Calculated properties

Compound	Space group	Method	Result
Cr2TeO6	P42/mnm	r2SCAN+U	rms displacement along one axis at 298 K (Cr) 0.052 Å; rms displacement along one axis at 298 K (Te) 0.046 Å; rms displacement along one axis at 298 K (O) 0.068 Å
Zn$_{2}$OSe	I$\bar{4}$2d, #122	r2SCAN meta-GGA	rms displacement along one axis at 298 K (Zn) 0.098 Å; rms displacement along one axis at 298 K (O) 0.086 Å; rms displacement along one axis at 298 K (Se) 0.089 Å
hexagonal Ga$_{2}$S$_{3}$	-	r2SCAN meta-GGA	rms displacement along one axis at 298 K (Ga) 0.101 Å; rms displacement along one axis at 298 K (S) 0.107 Å
CaPtSi$_{3}$ (calcium platinum silicide)	I4mm, #107	r2SCAN meta-GGA	rms displacement along one axis at 298 K (Ca) 0.094 Å; rms displacement along one axis at 298 K (Pt) 0.070 Å; rms displacement along one axis at 298 K (Si) 0.088 Å
Ba$_{2}$GaSbO	P2$_{1}$/m, #11	r2SCAN+rVV10	rms displacement along one axis at 298 K (Ba) 0.109 Å; rms displacement along one axis at 298 K (Ga) 0.109 Å; rms displacement along one axis at 298 K (Sb) 0.104 Å; rms displacement along one axis at 298 K (O) 0.114 Å
AgPtRhO$_{4}$ (silver platinum rhodium oxide)	Imma, #74	r2SCAN meta-GGA	rms displacement along one axis at 298 K (Ag) 0.105 Å; rms displacement along one axis at 298 K (Pt) 0.062 Å; rms displacement along one axis at 298 K (Rh) 0.063 Å; rms displacement along one axis at 298 K (O) 0.077 Å
CaYAgTe$_{3}$ (calcium yttrium silver telluride)	Pnma, #62	r2SCAN+rVV10	rms displacement along one axis at 298 K (Ag) 0.135 Å; rms displacement along one axis at 298 K (Ca) 0.126 Å; rms displacement along one axis at 298 K (Y) 0.101 Å; rms displacement along one axis at 298 K (Te) 0.105 Å
Bi2O3	P21/c	r2SCAN meta-GGA	rms displacement along one axis at 298 K (Bi) 0.100 Å; rms displacement along one axis at 298 K (O) 0.119 Å
Ag$_{2}$HgSiS$_{4}$	I$\bar{4}$2m, #121	r2SCAN meta-GGA	rms displacement along one axis at 298 K (Ag) 0.201 Å; rms displacement along one axis at 298 K (Hg) 0.177 Å; rms displacement along one axis at 298 K (Si) 0.101 Å; rms displacement along one axis at 298 K (S) 0.132 Å
Na$_{4}$BiPu$_{3}$S$_{8}$ (sodium bismuth plutonium sulfide)	R$\bar{3}$m, #166	r2SCAN meta-GGA	rms displacement along one axis at 298 K (Na) 0.140 Å; rms displacement along one axis at 298 K (Bi) 0.098 Å; rms displacement along one axis at 298 K (Pu) 0.089 Å; rms displacement along one axis at 298 K (S) 0.100 Å
5H-CaAlSi	-	r2SCAN meta-GGA	rms displacement along one axis at 298 K (Ca) 0.102 Å; rms displacement along one axis at 298 K (Al) 0.128 Å; rms displacement along one axis at 298 K (Si) 0.097 Å
HP2-SiS$_{2}$	P2$_{1}$/c, #14	r2SCAN meta-GGA	rms displacement along one axis at 298 K (Si) 0.109 Å; rms displacement along one axis at 298 K (S) 0.123 Å
ordered MgSe$_{0.2}$S$_{0.8}$	I4/mmm, #139	r2SCAN meta-GGA	rms displacement along one axis at 298 K (Mg) 0.099 Å; rms displacement along one axis at 298 K (Se) 0.080 Å; rms displacement along one axis at 298 K (S) 0.083 Å
RbGd$_{2}$CuSe$_{4}$ (rubidium gadolinium copper selenide)	Cmcm, #63	r2SCAN+rVV10	rms displacement along one axis at 298 K (Rb) 0.124 Å; rms displacement along one axis at 298 K (Gd) 0.091 Å; rms displacement along one axis at 298 K (Cu) 0.119 Å; rms displacement along one axis at 298 K (Se) 0.098 Å
NaCa2Al2(PO4)2(OH)F4·2H2O	P21/m	r2SCAN meta-GGA	rms displacement along one axis at 298 K (F) 0.095 Å
K2Na3P3O10	C2/c	r2SCAN meta-GGA	rms displacement along one axis at 298 K (K) 0.137 Å; rms displacement along one axis at 298 K (Na) 0.128 Å; rms displacement along one axis at 298 K (P) 0.093 Å; rms displacement along one axis at 298 K (O) 0.120 Å
Mn$_{4}$OF$_{6}$	P4$_{2}$/nmc, #137	r2SCAN+U	rms displacement along one axis at 298 K (Mn) 0.088 Å; rms displacement along one axis at 298 K (O) 0.084 Å; rms displacement along one axis at 298 K (F) 0.109 Å
α-CdCrO$_{4}$	-	r2SCAN meta-GGA	rms displacement along one axis at 298 K (Cd) 0.102 Å; rms displacement along one axis at 298 K (Cr) 0.091 Å; rms displacement along one axis at 298 K (O) 0.120 Å
rhombohedral As	-	r2SCAN+rVV10	rms displacement along one axis at 298 K (As) 0.105 Å
YMgAg intermetallic	P$\bar{6}$2m, #189	r2SCAN meta-GGA	rms displacement along one axis at 298 K (Y) 0.107 Å; rms displacement along one axis at 298 K (Mg) 0.110 Å; rms displacement along one axis at 298 K (Ag) 0.110 Å
Mg$_{2}$ScNbO$_{6}$ (magnesium scandium niobium oxide)	R3, #146	r2SCAN meta-GGA	rms displacement along one axis at 298 K (Mg) 0.074 Å; rms displacement along one axis at 298 K (Sc) 0.064 Å; rms displacement along one axis at 298 K (Nb) 0.057 Å; rms displacement along one axis at 298 K (O) 0.073 Å
LaBiIn2Te4	P2/m	r2SCAN+rVV10	rms displacement along one axis at 298 K (La) 0.116 Å; rms displacement along one axis at 298 K (Bi) 0.152 Å; rms displacement along one axis at 298 K (In) 0.161 Å; rms displacement along one axis at 298 K (Te) 0.123 Å
KSmS$_{2}$ (potassium samarium sulfide)	R$\bar{3}$m, #166	r2SCAN+rVV10	rms displacement along one axis at 298 K (K) 0.120 Å; rms displacement along one axis at 298 K (Sm) 0.087 Å; rms displacement along one axis at 298 K (S) 0.092 Å
La$_{3}$Se$_{4}$ (lanthanum selenide)	I$\bar{4}$3d, #220	r2SCAN+rVV10	rms displacement along one axis at 298 K (La) 0.097 Å; rms displacement along one axis at 298 K (Se) 0.094 Å